Computed values

MgSc2O4 in Fd-3m by DFT (r2SCAN) => mean atomic volume 12 A^3/atom
Ag6OsCl12 in R-3 by r2SCAN+rVV10 => mean atomic volume 23 A^3/atom